First-principles data

Crystal & Symmetry & Theory & Remark & Result \\
\hline
Pt₂Rh₃Au₄ & Fmm2, #42 & HSE06 & doubtful & DOS near E_F (about ±0.4 eV) 0.524 states/eV per atom; E_mix (ref. Pt₅Au₄ and Rh₅Au₄, both I4/mmm) -53.24 meV atom⁻¹ \\
CaCuP & P6₃/mmc, #194 & r2SCAN & - & cell volume per atom 18.3 Å^3/atom \\